First-principles data

tetragonal Fe4 P2 Y1 (space group P4_2/mnm) was studied in r2SCAN meta-GGA, where its crystal elongation from the Wulff construction equals 1, its ECS flatness equals 1.05, its weighted surface energy of the Wulff shape equals 1.67 J/m^2, its nanoparticle formation energy (size 5 nm) equals -0.464 eV per atom and its equilibrium crystal shape (ECS) sphericity Ψ equals 0.95.
Within r2SCAN+rVV10, orthorhombic Ga2 Sb1 Te3 (space group Immm) is found to have a volume of 27.3 Å^3/atom.